fluorite calcium difluoride, P-on-F substitution / hybrid DFT (HSE06) / d$_{min}$(P–F), q = +1: 1.74 angstrom / P displacement from the ideal lattice site, charge state +1: 0.47 angstrom / d$_{min}$(P–F), q = 0: 1.89 angstrom / P displacement from the ideal lattice site, charge state 0: 0.40 angstrom / d$_{min}$(P–Ca), q = -1: 2.55 angstrom / P displacement from the ideal lattice site, charge state -1: 0.00 angstrom